Computed values

HSE06 gives La₂Ti₂SiO₉ (space group C2/m, no. 12) a computed electronic band gap of 4.26 eV.